BaCaZnBi2 (space group Cmc21, #36), +0.5% biaxial strain parallel to (001) | HSE12 | calculated band-gap energy: 0.6 eV
CaO2 (space group C2/c, #15), +1% uniaxial deformation along [010] | DD-RSH-CAM | calculated band-gap energy: 7.9 eV
ordered Cs2Se0.5Te0.5 (space group P4/mmm, #123) | hybrid DFT (HSE06) | calculated band-gap energy: 2.6 eV
TiHf2S4Se2 (space group P-3m1, #164) | rVV10 (remark: doubtful: the gap is so narrow that the bands may be crossed or inverted) | calculated band-gap energy: 0.1 eV
Cd2MgSe2Te (space group P3m1) | r2SCAN+D3(BJ) | calculated band-gap energy: 1.2 eV
Sr3Bi2O8 (space group R-3m, #166), at the lattice parameters of Sr3V2O8 | hybrid DFT (HSE06) | calculated band-gap energy: 3.0 eV
InBN2 (space group P-4m2) | TPSSh | calculated band-gap energy: 1.5 eV
Ag3As11 (space group Cm), +2% biaxial strain in the (001) plane | hybrid DFT (HSE06) | calculated band-gap energy: 0.9 eV
Pb3Hg3Se5Te (space group P3m1, #156) | HSE12s | calculated band-gap energy: 0.0 eV
Cu6MgAl (space group P-6m2) | HISS | calculated band-gap energy: 0.0 eV
Sn3SeS5 (space group R3, #146) | rev-vdW-DF2 | calculated band-gap energy: 1.2 eV
BaSrSn2Te4 (space group P2/m, #10) | DD-r2SCANH | calculated band-gap energy: 1.9 eV
Ag2ZnSe4 (space group I41/a) | HSE12 | calculated band-gap energy: 0.0 eV
ZrTa3Nb4 (space group P4/mmm, #123) | hybrid DFT (HSE06) | calculated band-gap energy: 0.0 eV
In2SbBi (space group P-4m2, #115) | hybrid DFT (HSE06) | calculated band-gap energy: 0.0 eV
Sc2SiSe (space group R-3m) | DFT (LDA) | calculated band-gap energy: 0.0 eV
CsLiS (space group P-6m2), on the lattice of CsLiSe | DFT (r2SCAN) | calculated band-gap energy: 2.6 eV
ordered GaP0.8As0.2 (space group R3m, #160) | hybrid DFT (HSE06) | calculated band-gap energy: 2.0 eV; vs lab value: GaP0.8As0.2 (alloy, F-43m): band gap 2.06 eV (polycrystal, indirect, photovoltaic and luminescence)
HfZr3N (space group Pm-3m, #221) | TM | calculated band-gap energy: 0.0 eV
tetragonal zircon BiVO4 (space group I41/amd), +0.8% uniaxial strain along [100] | PBE0 | calculated band-gap energy: 4.6 eV
BaPt2Zn2 (space group I4/mmm), +3.38% shear strain between [100] and [001] | hybrid DFT (HSE06) | calculated band-gap energy: 0.0 eV
LaRu2SiAs (space group I4mm, #107), under biaxial strain of +1% in the (001) plane, other dimensions fixed | HISS | calculated band-gap energy: 0.0 eV
ScAlIn (space group F-43m, #216) | HSE12s | calculated band-gap energy: 0.0 eV
Li6NI3 (space group P-3m1) | DFT-PBEsol | calculated band-gap energy: 2.0 eV